Computed values

Crystal & System & Theory & Remark & ¹⁷O C_Q [MHz] & EFG asymmetry parameter η \\
\hline
amorphous InGaZnO_x (In/Ga/Zn molar ratio 3/2/1) & O atom (neighbours Ga at 1.81 Å (which has 4 O), Ga at 1.88 Å (5 O), In at 2.10 Å (6 O); 3.44 Å from the defect) at an O vacancy (charge 0; the missing O was bonded to 3 In and 1 Ga; nearest metals In at 1.9 Å, In at 2.1 Å, In at 2.4 Å, Ga at 2.4 Å and Ga at 3.7 Å) & HSE06 on r²SCAN geometries & such values missed their lab check; a learned potential made the glass; it may ionize in a larger cell; the sign means little, as η is near 1 & 4.06 & 0.86 \\